Formula  Space group  Theory  Enthalpy of formation [eV per atom]
monoclinic UAg3Cl2F6  C2/m  r2SCAN+U  -2.3
Rb2GeCl5F  I4mm  r2SCAN+rVV10  -1.9
LaRhPt4  Cmmm  r2SCAN  -0.8
monoclinic TiLiKSe3  C2/c  r2SCAN+rVV10  -1.4
monoclinic PdLa8Ge2  C2/m  r2SCAN  -0.5
YScZn3  C2/m  r2SCAN  -0.3
orthorhombic Bi2Pd5Sr  Immm  r2SCAN  -0.4
Y8C3Se3S  R-3m  r2SCAN  -1.4
triclinic C12H12BrPS  P-1  r2SCAN+rVV10  0.0
tetragonal CuPd3Ba2Sb4  P-4m2  r2SCAN  -0.8
orthorhombic ZnCo2Ge2  Pmma  r2SCAN  0.0
tetragonal BiAu2Ag  P4/mmm  r2SCAN  0.1